HSE06 hybrid DFT predicts that a neutral missing Pb atom (V_Pb) (site 3 of 3) in Pb6SnS7 (lead tin sulfide) (Immm, no. 71) (28-atom cell, from the pure elements) (remark: doubtful: it includes the strain energy of another functional's geometry) has a defect formation enthalpy ΔH_f of 1.60 eV.

SevenNet-0 (machine-learned potential) gives a neutral missing Te atom (V_Te) in CsLaTe2 (cesium lanthanum telluride) (P63/mmc, no. 194) (32-atom cell, from the pure elements) a defect formation enthalpy ΔH_f of 2.28 eV.

BEEF-vdW predicts that a neutral missing Sn atom (V_Sn) in PbCdSn2Se4 (lead cadmium tin selenide) (Pmmm, no. 47) (32-atom cell, from the pure elements) (remark: doubtful: it includes the strain energy of another functional's geometry) has a defect formation enthalpy ΔH_f of 0.72 eV.

r2SCAN meta-GGA predicts that a neutral N vacancy (site 5 of 7) in ScGa3Al3N7 (Cm) (42-atom cell, from the pure elements) has a defect formation enthalpy ΔH_f of 4.26 eV.

HSE06 hybrid DFT gives a neutral Mo-on-Zr antisite (site 1 of 3) in Zr3TiMoC5 (Cm) (30-atom cell, from the pure elements) (remark: doubtful: it includes the strain energy of another functional's geometry) a defect formation enthalpy ΔH_f of 2.31 eV.

BEEF-vdW predicts that a neutral missing Ca atom (V_Ca) in calcium hexafluorozirconate (Cmme, no. 67) (32-atom cell, from the pure elements) (remark: doubtful: it includes the strain energy of another functional's geometry) has a defect formation enthalpy ΔH_f of 13.92 eV.

HSE06 hybrid DFT gives a neutral missing O atom (Va_O) (next to 5 Mg and 1 V) in CaMg6VO8 (calcium magnesium vanadium oxide) (P4/mmm, no. 123) (32-atom cell, from the pure elements) (remark: doubtful: it includes the strain energy of another functional's geometry) a defect formation enthalpy ΔH_f of 6.55 eV.

PET-OMat-S (machine-learned potential) gives a neutral missing Ni atom (V_Ni) in YNiZnSi2 (yttrium nickel zinc silicide) (I-4m2, no. 119) (25-atom cell, from the pure elements) a defect formation enthalpy ΔH_f of 1.83 eV.